First-principles data

Within binary-encounter-Bethe (BEB) theory on Hartree-Fock orbitals with an ωB97M-V threshold, gaseous SrCp (name: (cyclopentadienyl)strontium) (remark: not checked against measurements) is found to have a total electron-impact ionization cross section Q_ion(50 eV) of 16.3 Å², a total electron-impact ionization cross section Q_ion(70 eV) of 16.1 Å², a total electron-impact ionization cross section Q_ion(100 eV) of 14.9 Å², a total electron-impact ionization cross section Q_ion(200 eV) of 11.1 Å², a total electron-impact ionization cross section Q_ion(500 eV) of 6.24 Å² and a total electron-impact ionization cross section Q_ion(1000 eV) of 3.73 Å².
Within DD-r2SCAN, the O self-interstitial in IGZO (P2/m) (cation-ordered structure, total magnetic moment 1 μB for q = -1 and 0 μB for q = -2) (remark: one charge is never the lowest (negative U); such values missed their lab check) is found to have an optical ionization energy (vertical) for electron detrapping from charge -2 of 2.59 eV and an E_em for hole capture at q = -2 (vertical, if radiative) of 1.50 eV.